compound, space group, theory, result
Pt1 Si1 Ti1, "Pnma, No. 62", PBE, K0 190 GPa
C2 N4 Si1, "P-4n2, No. 118", r2SCAN, ρ_calc 1.46 g/cm³; formation energy with respect to competing phases 214 meV atom⁻¹; cohesion energy 5.80 eV atom⁻¹